DFT results

monoclinic HfO2, tellurium at the oxygen position, charge +1, spin 1/2, on the O site with 3 Hf at a mean 2.08 Å, about C1 symmetry, nucleus: Te with 2 O at 2.43 to 2.63 Å and 4 Hf at 2.58 to 2.93 Å, part of the defect and with the most spin
functional: DD-PBE0 on HSE06 geometries
remark: this charge is never the stable one; the isotropic part lacks core polarization
isotropic ¹²⁵Te hyperfine coupling a: -62.4 MHz
axial ¹²⁵Te hyperfine coupling b (A∥ = a + 2b): -736 MHz

diamond cubic Si (Fd-3m), Se on Si's site next to Te on Si's site, charge +1, spin 1/2, about C3v symmetry, nucleus: Te with 3 Si at 2.57 Å, part of the defect, 4.08 Å from the atom with the most spin
functional: HSE06 hybrid DFT
remark: probably depends on the cell's size; sensitive to the k-mesh; the isotropic part lacks core polarization; in a test radical the isotropic part was over 25% off the all-electron value
isotropic ¹²⁵Te hyperfine coupling a: -468 MHz
axial ¹²⁵Te hyperfine coupling b (A∥ = a + 2b): -5.60 MHz